Calculated properties

crystal & space group & system & method & remark & result \\
\hline
Ag2LaCd & No. 166 & - & DFT-PBEsol & - & mean density of states in a window of roughly ±0.2 eV centred on E_F 0.777 states/eV per atom; mean Fermi velocity ⟨v_F⟩ 4.573 10⁵ m/s; Voigt–Reuss–Hill shear modulus 20.77 GPa; Young's modulus E in the Hill approximation 56.28 GPa; c11 117.2 GPa; c12 58.12 GPa \\
Au2B & No. 194 & - & RPA@r2SCAN & doubtful: it includes the strain energy of another functional's geometry & formation energy per atom 0.58 eV atom⁻¹ \\
Ga2Au2SeTe3 & No. 5 & - & DFT-PBEsol & - & compression modulus 57 GPa \\
Ga4Ba3O9 & No. 166 & - & DD-r2SCANH & - & calculated minimum vertical band gap 4.861 eV \\
half-Heusler HfRhAs & F-43m & - & DFT (LDA) & - & CBM effective mass 0.21 m_0 \\
CuCoRuTa & No. 216 & - & DFT-r2SCAN & - & density 12.62 g/cc; nearest-neighbor distance averaged over all atoms 2.585 Å; a-axis lattice constant 5.971 Å; average nearest-neighbor distance at the 8-coordinate Cu site 2.585 Å \\
P2Se & No. 11 & - & HSE06+D3(BJ) & - & formation energy per atom -0.02 eV atom⁻¹ \\
GaRuSr2 & No. 160 & at a pressure of 3 GPa & DFT (LDA) & - & mean atomic volume 27.6 Å3/atom \\